First-principles data

formula	space group	case	method	remark	isotropic ¹⁷⁷Hf hyperfine coupling a [MHz]	axial ¹⁷⁷Hf hyperfine coupling b (A∥ = a + 2b) [MHz]
monoclinic hafnium oxide	P21/c	W at the Hf position adjacent to Ca at the Hf position, charge +1, spin 1/2, about C1 symmetry, nucleus: Hf with 7 O at 2.04 to 2.23 Å, 2.22 Å from the atom with the most spin	PBEsol on HSE06 geometries	this charge is never the stable one; the isotropic part lacks core polarization	-12.1	-0.40